Compound & Space group & System & Method & Result & expt. \\
\hline
Ti2Rh & I4/mmm & (110) surface, 10.7 Å film & hybrid DFT (HSE06) & E_vac − E_F 4.23 eV & - \\
Zr2Co2Sn & P4/mbm & (101) surface, 11.9 Å film & DFT-PBEsol & density of states within about 0.2 eV of the Fermi energy 0.883 states/eV per atom & - \\
alpha-quartz SiO2 & P3221 & - & HSEsol & theoretical E_gap 7.69 eV & band gap = 9.0 eV (quartz, approximate) \\
Sr2AsI & R-3m & (11-20) surface, 13.7 Å film & HISS & theoretical minimum direct band gap 1.864 eV & - \\
Cd3Al2GaBi3Te3 & Cm & - & hybrid DFT (HSE06) & formation energy per atom -0.31 eV atom⁻¹ & - \\
BiNiTe & Pmn2_1 & Co_Ni center, 1 in 8 & hybrid DFT (HSE06) & ΔE_sub 0.62 eV & - \\
Al4Ni2RhIr & P4/mmm & Fe_Ni center, 1 in 8 & DFT (r2SCAN) & density of states within about 0.4 eV of the Fermi energy 0.365 states/eV per atom; spin polarisation in the vicinity of the Fermi level 4.55 %; total magnetization of the cell 1.556 μ_B; largest local spin magnetic moment μ_spin 1.411 μ_B & - \\
RhCoVNb5 & Pmm2 & - & DFT-PBEsol & formation energy per atom -0.16 eV atom⁻¹ & - \\